With DFT-r2SCAN, we obtain for the (100) surface of Zr2PtSi2Ge (space group Pmn21) (4.0 Å film) an electronic density of states near the Fermi level (within about 0.2 eV) of 0.623 states/eV per atom. Calculations on CoPd₂Al₃ (space group P4/mmm) with N12 yield an electronic density of states near the Fermi level (within about 0.2 eV) of 0.401 states/eV per atom, an electron spin polarization in an energy window around EF of 13.21 % and a largest atomic spin magnetic moment of 0.394 Bohr magnetons.